Calculations on SnAg2Cu3 in Amm2, no. 38 with r2SCAN-L yield a density of states within about 0.2 eV of the Fermi level of 0.301 states/eV per atom.
Calculations on CuLuO2 in R-3m, no. 166 (-1.6% [1-100] uniaxial strain) with hybrid DFT (HSE06) yield a mean transverse strain of 0.371 %.
Calculations on AuNiSn in P-62m with hybrid DFT (HSE06) yield an energy of formation of 0.00 eV/atom.
With AM05, we obtain for Pt4LaSi in Cmmm, no. 65 a reflectance at 589 nm of 60.69 %, a refractive index at 589 nm of 2.713, an extinction coefficient at 589 nm of 3.717, a refractive index at 193 nm of 1.816 and an extinction coefficient at 193 nm of 1.634.
Calculations on K2HfPoO6 in Fm-3m with hybrid DFT (HSE06) (remark: doubtful) yield a hole mass (harmonic mean over directions) of 1.386 m_e.
With SCAN+rVV10, we obtain for carbon ditelluride in P4_2/mnm, no. 136 a volume of 35.5 Å³/atom.
Calculations on SrMoO4 in I41/amd with hybrid DFT (HSE06) yield an energy of formation of -2.60 eV/atom. As measured, SrMoO4 (I41/a) has a formation enthalpy of -1561.1 kJ/mol (298 K).
Calculations on Pb3SnSeTe2S in Pmm2 (Pmm2 order with 62% unlike pairs) with DFT (PBEsol) yield a calculated band gap of 0.00 eV.